DFT results

At the DD-r²SCAN level, a Ga-site vacancy next to the H interstitial in monoclinic Ga₂O₃ (Ga site with 4 O ligands, mean bond length 1.84 Å, net spin moment 1 μB when the charge is -1 and 0 μB when it is -2, metastable geometry at charge -2) (remark: the host also self-traps holes; such values missed their lab check) shows an emission FWHM at 0 K for hole capture in charge state -2 of 0.59 eV. According to HISS, Si on the Hf site in ordered Hf₀.₅Zr₀.₅O₂ (No. 7) (μ_tot(q = 0) = 0 μB, μ_tot(q = -1) = 1 μB, q = -1 in a metastable atomic configuration) (remark: it has rearranged away from the named sites; the host also self-traps holes; such values missed their lab check) has an emission FWHM at 0 K for hole capture in charge state -1 of 0.57 eV. At the r2SCAN level, Ga on the Al site next to a N-site vacancy in w-AlN (μ_tot(q = -1) = 0 μB, μ_tot(q = -2) = 1 μB, q = -1 in a metastable atomic configuration) (remark: a lower electronic state was found; such values missed their lab check) shows an emission FWHM at 0 K for hole capture in charge state -2 of 0.46 eV. At the HSE06 level, As on the Si site next to Cl on the C site in 4H-CSi (hk configuration, Si(h) and C(k) sites, total magnetic moment 1 μ_B for q = +3 and 0 μ_B for q = +2) (remark: the pair isn't bound at some charges; such values missed their lab check) shows an emission FWHM at 0 K for electron capture in charge state +3 of 0.33 eV. According to HSE06, a substitutional Pt dopant next to the F interstitial in diamond cubic Si (μ_tot(q = 0) = 1 μB, μ_tot(q = -1) = 0 μB, q = 0 in a metastable atomic configuration) (remark: such values missed their lab check) has an emission FWHM at 0 K for electron capture in charge state 0 of 0.12 eV and an emission FWHM at 0 K for hole capture in charge state -1 of 0.09 eV. At the DD-r²SCAN level, Ti on the Zr site in baddeleyite (O₂Zr) (spin magnetic moments of 1 and 2 μB in charge states -1 and -2, respectively) (remark: the host also self-traps holes; such values missed their lab check) shows an emission FWHM at 0 K for hole capture in charge state -2 of 0.58 eV. At the HSE06 level, Sc on the Hf site next to an O-site vacancy in monoclinic HfO₂ (O site with 3 Hf ligands, mean bond length 2.08 Å, net spin moment 0 μB when the charge is +1 and 1 μB when it is 0, metastable geometry at charge 0) (remark: the host also self-traps holes; such values missed their lab check) shows an emission FWHM at 0 K for hole capture in charge state 0 of 0.53 eV. According to r2SCAN, Sn on the Ga site next to an As-site vacancy in zincblende AsGa (spin magnetic moments of 0 and 1 μB in charge states 0 and -1, respectively) (remark: the same atoms are lower as another defect; such values missed their lab check) has an emission FWHM at 0 K for hole capture in charge state -1 of 0.10 eV. At the HISS level, the H interstitial in theta-Al₂O₃ (No. 12) (spin magnetic moments of 1 and 0 μB in charge states 0 and -1, respectively) (remark: one charge is never the lowest (negative U); such values missed their lab check) shows an emission FWHM at 0 K for hole capture in charge state -1 of 0.94 eV. At the r2SCAN level, the H interstitial next to the H interstitial in β-N₄Si₃ (No. 176) (μ_tot(q = -1) = 1 μB, μ_tot(q = -2) = 0 μB, q = -1 in a metastable atomic configuration) (remark: one charge is never the lowest (negative U); the pair isn't bound at some charges; such values missed their lab check) shows an emission FWHM at 0 K for electron capture in charge state -1 of 0.89 eV and an emission FWHM at 0 K for hole capture in charge state -2 of 0.53 eV.